Calculated properties

Calculations on CaHfV₂O₈ (space group I4̄m2) with DFT (PBEsol) (remark: without LO-TO splitting) yield a maximum zone-center phonon frequency (no LO-TO splitting) of 908 cm^-1. Calculations on MgCd2ZnTe4 (space group R3m) with HSE03 (remark: without LO-TO splitting) yield a maximum zone-center phonon frequency (no LO-TO splitting) of 266 cm^-1. With DFT (PBEsol), we obtain for Cd₂GeSe₄ (space group I4̄2m) (+2.4% (001) biaxial strain) (remark: without LO-TO splitting) a maximum zone-center phonon frequency (no LO-TO splitting) of 278 cm^-1. With CHGNet 0.3.0 (machine-learned potential), we obtain for YGe₃ (space group Cmcm) (uniaxial strain ∥ [010]: +2%) (remark: without LO-TO splitting) a maximum zone-center phonon frequency (no LO-TO splitting) of 188 cm^-1. With PET-OMAD-S (machine-learned potential), we obtain for ordered Sn₀.₆₂₅Si₀.₃₇₅ (space group Amm2) (remark: without LO-TO splitting) a maximum zone-center phonon frequency (no LO-TO splitting) of 391 cm^-1. With DFT (r2SCAN), we obtain for Sr₂La₂O₂S₃ (space group C2/m) (remark: without LO-TO splitting) a maximum zone-center phonon frequency (no LO-TO splitting) of 531 cm^-1. With DFT (r2SCAN), we obtain for ordered MgP₀.₅As₁.₅ (space group Cmc2₁) (remark: without LO-TO splitting) a maximum zone-center phonon frequency (no LO-TO splitting) of 400 cm^-1. Calculations on LuAgS₂ (space group C2) with DFT (r2SCAN) (remark: without LO-TO splitting) yield a maximum zone-center phonon frequency (no LO-TO splitting) of 299 cm^-1. Calculations on chalcopyrite CdSnAs2 (space group I-42d) (+1.6% biaxial strain in the (110) plane, other dimensions held) with DFT (PBEsol) (remark: without LO-TO splitting) yield a maximum zone-center phonon frequency (no LO-TO splitting) of 213 cm^-1. With DFT (PBEsol), we obtain for ZrNi₆Si₄ (space group P6̄m2) (remark: without LO-TO splitting) a maximum zone-center phonon frequency (no LO-TO splitting) of 432 cm^-1. Calculations on Cd₂Hg₄STe₅ (space group P3m1) ([11̄00] axis strained by +1.5%, remaining dimensions unchanged) with PET-MAD-S 1.6 (machine-learned potential) (remark: without LO-TO splitting) yield a maximum zone-center phonon frequency (no LO-TO splitting) of 251 cm^-1. Calculations on Ba₂HfS₂Se₂ (space group I4/mmm) (+2.4% equibiaxial strain in (001), other strain components zero) with DFT (r2SCAN) (remark: without LO-TO splitting) yield a maximum zone-center phonon frequency (no LO-TO splitting) of 292 cm^-1. Calculations on PbZn₃Se₄ (space group P4̄3m) (constrained to the PbZn₃S₄ lattice) with DFT (r2SCAN) (remark: without LO-TO splitting) yield a maximum zone-center phonon frequency (no LO-TO splitting) of 250 cm^-1. Calculations on Na₂HgSe₂ (space group I4/mmm) with DFT (r2SCAN) (remark: without LO-TO splitting) yield a maximum zone-center phonon frequency (no LO-TO splitting) of 257 cm^-1. Calculations on MnRhPtZn (space group F-43m) with hybrid DFT (HSE06) (remark: without LO-TO splitting) yield a maximum zone-center phonon frequency (no LO-TO splitting) of 235 cm^-1. Calculations on Ca2Sn3O8 (space group C2/m) (+1% uniaxial strain along [010]) with DFT (r2SCAN) (remark: without LO-TO splitting) yield a maximum zone-center phonon frequency (no LO-TO splitting) of 625 cm^-1.